First-principles data

According to r2SCAN, Si on Hf's site next to interstitial O in HfO2 (space group Pca21) (charge -2, at a 3-fold site of O, C1 symmetry, local vibrational mode: the 2nd highest of 3 found about its light atoms, mostly of atoms other than the defect's Si and O) (remark: its lab check passed, but had no case like this; may lie within the host's longitudinal optical band) has a harmonic vibrational frequency shift on substituting ³⁰Si for the defect's ²⁸Si of -1.1 cm-1 and a change in harmonic vibrational frequency upon ¹⁸O labeling of the ¹⁶O atom of the defect of -2.5 cm-1.